First-principles data

formula & space group & system & method & remark & result \\
\hline
rutile TiO2 & P42/mnm & Cu on Ti's site, net spin 1 μB at charge -2 and 0 μB at charge -3 & r²SCAN & depends on the cell's size; such energies were too low in their lab check & vertical optical ionization energy, electron to the conduction band, initial charge state -3 1.09 eV \\
Br-substituted β-Si$_3$N$_4$(10-10) (2.3 N nm⁻² removed from the bare surface, 3 Br added per N removed) & - & surface unit cell of 1.32 nm² & r2SCAN+rVV10 & a rebuilt layer, which a real surface needn't reach; from a provisional projection & ICOHP_avg,before of retained Si–N back bonds for surface Si that ends up bonded to 1 added Br -8.25 eV; ⟨ICOHP⟩ of intact Si–N backbonds, after modification, surface Si with 1 added Br -8.07 eV \\
monoclinic ZrO$_2$ & - & niobium–calcium complex ($\mathrm{Nb_{Zr}}$–$\mathrm{Ca_{Zr}}$), ground-state configuration in each charge state & HSE & the pair may not be bound; not checked against measurements & relaxation volume in charge state -3 with the Fermi level at the valence band maximum 9.1 Å³; relaxation volume ΔV$_{rel}$ of the -3 charge state, Fermi energy at the conduction band edge 10.8 Å³ \\
theta-Al$_2$O$_3$ & - & vacancy–carbon complex ($\mathrm{V_{O}}$–$\mathrm{C_{O}}$), ground-state configuration along the migration path & HSE & a rival form or path lies close; not checked against measurements & P$_{min}$ (q = -2, E$_F$ at VBM), lowest principal value of the elastic dipole tensor P$_{ij}$ (P > 0 for expansion) 7.0 eV; middle of the three eigenvalues of the elastic dipole P, charge state q = -2, Fermi level pinned at the VBM, P > 0 for expansion 9.4 eV; maximum eigenvalue of the elastic dipole tensor P$_{ij}$ for q = -2 and E$_F$ = E$_{VBM}$ (positive = expansive) 15.8 eV \\